{"formula": "Pb2CdBr6", "sg": "P-3", "xc": "r2SCAN+rVV10", "computed direct band gap with SOC [eV]": 2.95}
{"formula": "Rb5CuO2Te", "sg": "P4/mmm", "xc": "r2SCAN+rVV10", "computed direct band gap with SOC [eV]": 1.01}
{"formula": "Ba8Sb5H", "sg": "I-4", "xc": "r2SCAN+rVV10", "computed direct band gap with SOC [eV]": 1.24}
{"formula": "Ca2BiAlO6", "sg": "P21/c", "xc": "r2SCAN", "computed direct band gap with SOC [eV]": 2.46}